an extra Zr atom in amorphous Ru37Ta37N26, relaxed from the largest voids, mean over sites | r2SCAN (remark: this method missed its lab check; a learned potential made the glass; single hops understate the barrier to diffusion) | minimum single-hop barrier: 1.88 eV | E_sol(TS) of the lowest-barrier hop, ref. bulk Zr: 1.21 eV